compound & symmetry & system & experiment & method & remark & result \\
\hline
InGaSe$_{2}$ & - & neutral Se-site vacancy (next to 3 Ga) in a sheet, 48-atom supercell & - & DFT (PBEsol) & - & distance between the outermost atomic planes 3.693 angstrom; avg. 1NN radial relaxation around the defect (+ outward, − inward) -0.174 angstrom; maximum atomic displacement in the host lattice 0.407 angstrom \\
trigonal ScGaAlN$_{3}$ & P3m1 & Ga-site Si (site 2 of 2), 1 out of 6 & - & B3LYP & doubtful & total spin magnetic moment of the cell 0.500 Bohr magnetons; highest spin moment of any atom 0.123 Bohr magnetons \\
orthorhombic Nb$_{7}$MoN$_{8}$ & Pmm2 & neutral Nb-site vacancy (site 2 of 5), 32-atom simulation cell, with respect to the elemental phases & - & rev-vdW-DF2 & doubtful: it includes the strain energy of another functional's geometry & formation energy E$_{f}$ 2.52 eV \\
Hf2ZrNbTi4Si8 & Pmm2 & - & - & DFT (PBE) & - & formation enthalpy -0.47 eV atom⁻¹ \\
bcc Fe & Im-3m & - & shear modulus 81.4 GPa (polycrystal, 293 K, soft), Young's modulus 211.4 GPa (293 K, soft iron), C11 228 GPa (bcc, single crystal, 298 K), C12 141 GPa (α, single crystal) & DFT (r2SCAN) & - & mean density of states in a window of roughly ±0.4 eV centred on E$_{F}$ 0.737 states/eV per atom; degree of spin polarisation around E$_{F}$ -61.03 %; G$_{VRH}$ 67.53 GPa; polycrystalline Young's modulus (Hill) 178.9 GPa; elastic constant C$_{11}$ 215.8 GPa; elastic constant C$_{12}$ 146.5 GPa \\
2H-PbI$_{2}$ & - & neutral Pb-site vacancy, 27-atom supercell at -3% (0001) epitaxial strain & undoped PbI2 (P-3m1): band gap 2.3 eV & DFT (LDA) & - & theoretical max. energy gap near E$_{F}$ 2.161 eV; theoretical E$_{LUMO}$ − E$_{HOMO}$ 0.000 eV \\
monoclinic Al$_{6}$Ga$_{2}$Te$_{3}$Se$_{5}$ & Pm & - & - & PBE+D3(BJ) & - & harmonic average of the effective mass of holes over crystal directions 0.313 m0 \\
marcasite-type OsP$_{2}$ & - & - & - & hybrid DFT (HSE06) & - & theoretical direct gap E$_{g}$,dir 1.920 eV \\